{"compound": "La4 P9 Rh8", "space_group": "Cmcm, No. 63", "method": "DFT (r2SCAN)", "formation energy [eV atom⁻¹]": -1.22}
{"compound": "CsRbH2", "space_group": "P4/mmm", "method": "r²SCAN+rVV10", "formation energy [eV atom⁻¹]": -0.27}
{"compound": "B4 Lu1 Ni1", "space_group": "Cmmm, No. 65", "method": "DFT (PBE)", "formation energy [eV atom⁻¹]": -0.55}
{"compound": "H4 K1 Na2 Rh1", "space_group": "I4/m, No. 87", "method": "DFT (r2SCAN)", "formation energy [eV atom⁻¹]": -0.30}
{"compound": "Cu1 Ga2 Nb1", "space_group": "P4/mmm, No. 123", "method": "DFT (PBE)", "formation energy [eV atom⁻¹]": -0.28}
{"compound": "Be1 Pt2", "space_group": "I4/mcm, No. 140", "method": "DFT (PBE)", "formation energy [eV atom⁻¹]": -0.47}
{"compound": "Ce4 H7 N7", "space_group": "Pm, No. 6", "system": "no spin", "method": "r²SCAN+rVV10", "formation energy [eV atom⁻¹]": -0.97}
{"compound": "Ba3PbO", "space_group": "Imma", "system": "no spin", "method": "DFT (PBE)", "formation energy [eV atom⁻¹]": -1.39}
{"compound": "Pb2Sb2O7", "space_group": "Ima2", "method": "DFT (r2SCAN)", "formation energy [eV atom⁻¹]": -1.50}
{"compound": "Pd1 Ru1 Sb4 Th2", "space_group": "P-4m2, No. 115", "method": "DFT (PBEsol)", "formation energy [eV atom⁻¹]": -0.69}
{"compound": "Lu1 Pt1 Y2", "space_group": "P21/c, No. 14", "method": "DFT (r2SCAN)", "formation energy [eV atom⁻¹]": -0.76}
{"compound": "gallium sesquisulfide", "space_group": "I-4m2, No. 119", "method": "HSE06+D3", "formation energy [eV atom⁻¹]": -0.70, "experiment": "Ga2S3 (Cc): formation enthalpy -516.3 kJ/mol (298 K)"}
{"compound": "Hf2 Pd1 Zn2", "space_group": "I4/mmm, No. 139", "method": "DFT (PBEsol)", "formation energy [eV atom⁻¹]": -0.32}
{"compound": "Br5 K1 Sr2", "space_group": "I4/mcm, No. 140", "method": "DFT (r2SCAN)", "formation energy [eV atom⁻¹]": -2.30}
{"compound": "Cs1 Pt3 Tl5", "space_group": "P6/mmm, No. 191", "method": "DFT (r2SCAN)", "formation energy [eV atom⁻¹]": -0.23}
{"compound": "K4 O3 Zn1", "space_group": "Aea2, No. 41", "method": "DFT (r2SCAN)", "formation energy [eV atom⁻¹]": -1.33}
{"compound": "AgTi2TaS6", "space_group": "R-3", "method": "r²SCAN+rVV10", "formation energy [eV atom⁻¹]": -1.25}
{"compound": "As2 Na2 Th1", "space_group": "P63/mmc, No. 194", "method": "DFT (r2SCAN)", "formation energy [eV atom⁻¹]": -0.93}
{"compound": "Be1 N2 W1", "space_group": "P63/mmc, No. 194", "method": "DFT (r2SCAN)", "formation energy [eV atom⁻¹]": -0.73}
{"compound": "Cd1 H2 Pd3", "space_group": "Cmmm, No. 65", "method": "DFT (r2SCAN)", "formation energy [eV atom⁻¹]": -0.20}
{"compound": "PrAgAl3", "space_group": "I4mm", "method": "DFT (r2SCAN)", "formation energy [eV atom⁻¹]": -0.45}
{"compound": "Na4Mg3Sb2O10", "space_group": "C2/m", "method": "DFT (r2SCAN)", "formation energy [eV atom⁻¹]": -2.18}
{"compound": "Cu2 Mg1 S2", "space_group": "P41212, No. 92", "method": "DFT (r2SCAN)", "formation energy [eV atom⁻¹]": -0.72}
{"compound": "Cd2 Cl6 Hg1", "space_group": "R-3m, No. 166", "method": "r²SCAN+rVV10", "formation energy [eV atom⁻¹]": -1.23}